{"compound": "otherwise clean AlAs(110)", "system": "reaction CH3* → CH2* + H* (decomposition of an adsorbed fragment; the group's H moves to a surface Al atom that is two bonds from its site, and its C atom bonds to a surface As atom that is bonded to its site) at two bonded surface atoms (Al-CH3 and As-H), A_cell = 1.36 nm²", "method": "HSE06-D3(BJ)//r²SCAN+rVV10", "remark": "r2SCAN+rVV10 missed its lab check on barriers", "barrier height ΔE‡ [eV]": 3.19, "activation barrier for the reverse reaction [eV]": 1.91}
{"compound": "α-cristobalite SiO2(101) with a single-silanol density of 4.9 nm⁻²", "system": "band of the C-C stretch of CH bonded to two C and Mg (mixed with the bend of CH bonded to two C and Mg; the higher in wavenumber of 2 such; 2 modes per cell) at the reacting site after the step O-SiMe3* + MgCp2 → O-Mg(C5H5)* + Si(C5H5)Me3 (earlier: SiMe3(NMe2) binds at O-H and loses NMe2 as HNMe2), 1.6 nm² per periodic cell", "method": "DFT-PBEsol", "remark": "not checked against measurements; the product may have lower forms; rough, from few k-points", "sum of the two in-plane components of the infrared intensity per cell [km/mol]": 0.3}